At the BEEF-vdW level, Y3InN in Pm-3m (+2.25% biaxial strain in the (001) plane, other dimensions held) shows an average DOS within approximately ±0.2 eV of the Fermi level of 0.451 states/eV per atom, a strain energy per atom of 14.11 meV/atom and a ⟨σ_∥⟩ (tension positive) of 4.248 GPa.